Compound & System & Functional & Remark & Result \\
\hline
peroxide defect formed by hole self-trapping (charge state +2) in amorphous In-Ga-Zn-O (In:Ga:Zn = 1:1:2) & E$_F$ at the conduction band minimum, pristine-film reference, on atoms within a few Å of an O site with states at the VBM (original first shell: 2 Zn at 1.82 and 1.91 Å, 1 In at 2.14 Å) & HSE06 & a learned potential made the glass; not checked against measurements, and a related check on crystals missed; one site in one model & formation energy (charge +2) 3.60 eV \\
contact between two (001) faces of CoSi in the B20 structure with 7.8 chlorine atoms per square nanometer in between & written bottom/top, parallel close-packed rows & r2SCAN & this method missed its lab check; an idealized interface & work of separation (at the weakest cut) 0.25 J/m² \\
reaction Si(CH3)(N(C(CH3)(NCH3))(CH3))* → SiN(C(CH3)(NCH3))(CH3)* + CH3* on Co(0001) & - & RPBE//rev-vdW-DF2 & - & activation barrier from the adsorbed reactant 1.22 eV \\
Lu-Nb co-doped Pbcn HfO$_2$ (6.25 cat.% Lu, 6.25 cat.% Nb) & fully relaxed Hf$_{28}$Lu$_2$Nb$_2$O$_{64}$ supercell, one special quasi-random structure & r2SCAN & not checked against measurements & shortest edge of the pseudocubic cell 4.911 Å; middle edge of the pseudocubic cell 5.223 Å; longest edge of the pseudocubic cell 5.745 Å \\